First-principles data

Compound  Space group  Functional  Result
Ga3AlAs2PSb  #6  PBE  mean distance from As to its 4 nearest neighbours 2.508 Å; mean distance from P to its 4 nearest neighbours 2.434 Å
In4Ga2Al2Sb3As5  Pm  LDA  mean distance from As to its 4 nearest neighbours 2.550 Å; mean distance from Sb to its 4 nearest neighbours 2.696 Å
ZnGeAsP  #24  PBE  mean distance from As to its 4 nearest neighbours 2.462 Å
B2NAs  Cm  PBEsol  mean distance from As to its 4 nearest neighbours 1.999 Å